Simulation summary

crystal  symmetry  system  functional  remark  result
ZB InP  -  Mn incorporated on the In sublattice (Mn(In)), defect conc. 1E20/cm3, q = -1, 5 unpaired e⁻, excl. free-carrier scattering  PBEsol (partly with r2SCAN force constants) + T-matrix and Boltzmann transport  the same calculation in r2SCAN missed its lab check on dopants that give free carriers; the defect's scattering is probably a little low; leaves out scattering by the defect's spin or reorientation; the change in the bonds probably reaches beyond the atoms calculated  phonon heat conductivity at a temperature of 200 K 41.9 W/(m K); phonon heat conductivity at a temperature of 400 K 21.8 W/(m K); phonon heat conductivity at a temperature of 600 K 14.0 W/(m K)
gas-phase dissociative ionization e⁻ + BMe2(NCO) → BMe(NCO)⁺ + CH3 + 2 e⁻  -  -  CCSD(T)//ωB97X-D3(BJ)  not checked against measurements  thermochemical reaction threshold ΔE(0 K) 10.63 eV
gas-phase reaction CH3N(CH3)CHO → HN(CH3)2 + CO  -  -  CCSD(T)//PBE0-D3(BJ)  the same calculation in ωB97M-V missed its lab check on main-group barriers  activation enthalpy ΔH‡ at 298 K, one step 331.9 kJ mol⁻¹
wurtzite ZnO  -  Ru incorporated on the Zn sublattice (Ru(Zn)), charge +1, spin 5/2, about C3v symmetry, nucleus: Zn with 4 O at 1.95 to 2.01 Å, 3.3 Å from the atom with the most spin, mean of 6 alike  hybrid DFT (HSE06)  the isotropic part lacks core polarization  a_iso(⁶⁷Zn) 0.16 MHz; axial component (A∥ − A_iso)/2 of the ⁶⁷Zn hyperfine tensor 0.19 MHz
α-cristobalite SiO₂(101) with 4.9 single Si-OH groups per nm²  -  reaction O-Hf(NEt2)3* + H2O + H2O → O-Hf(NEt2)2(OH)* + HNEt2 + H2O (co-reactant's ligand exchange; following O-H* + Hf(NEt2)4 → O-Hf(NEt2)3* + HNEt2; the grafted Hf is bonded to one O and one OH of the surface), 1.63 nm² surface cell  r2SCAN+rVV10  not checked against measurements  E_coads of both molecules before reaction, negative = bound -1.16 eV; energy of reaction from isolated reactants to isolated products, at the best site identified -0.59 eV
La-doped, O-deficient anatase TiO₂ (2 La_Ti + 1 V_O in 24 f.u.)  -  lowest-energy config. found, stress = 0, s.g. Pmm2, ideal-anatase axes a ≤ b  DFT-PBEsol  not checked against measurements; the anatase cell is partly reconstructed  unit-cell dimension a 3.746 Å; b-axis lattice constant 3.796 Å; cell length c 9.794 Å; V/Z 34.81 Å^3
beryllium selenide BeSe  F-43m, #216  inclusion of four hexagonally stacked layers on (111), two-interface total  DFT (r2SCAN)  not checked against measurements  planar fault energy 80.5 mJ/m²; unrelaxed fault energy 84.8 mJ/m²
EtOH adsorbed on fluorinated bixbyite In2O3(111), with 3.4 bridging F per nm²  -  not dissociated, surface concentration 0.56E14 cm-2  HSE06-D3//r2SCAN+rVV10  not checked against measurements  adsorption energy E_ads (negative = exothermic) -1.39 eV
gas-phase dissociation AlH3(NEtMe2) → AlH2(NEtMe2) + H  -  -  ωB97M-V//ωB97X-D3(BJ)  not checked against measurements  dissociation energy at 0 K 3.86 eV
Cu adatom on free-standing DV-graphene  -  at its adsorption site  r2SCAN+rVV10  this method missed its lab check  atom-to-midplane distance of the sheet 0.00 Å
one added water molecule (whole or as two hydroxyls) in amorphous In-Ga oxide (In:Ga = 3:1)  -  at a site beside a void where it rests at charge 0 as two hydroxyls, with O bonded to In at 2.08 Å, In at 2.18 Å, and O bonded to Ga at 2.02 Å, In at 2.11 Å  DD-PBE0  a learned potential made the glass; not checked against measurements, and a related check on crystals missed; one site in one model  E_2OH − E_molecule -0.38 eV
NaCl-type ScBi  -  -  PBEsol + Boltzmann transport with electron-phonon scattering  the same calculation in r2SCAN missed its lab check on Hall coefficients for a constant mean free path; without dispersion, so weakly bound layers or chains may lie too far apart  295 K ordinary Hall coeff. (low field, − for electrons, + for holes) 7.54 ×10⁻¹⁰ m³/C; phonon-limited Hall mobility μ_H at 295 K 43 cm2/V·s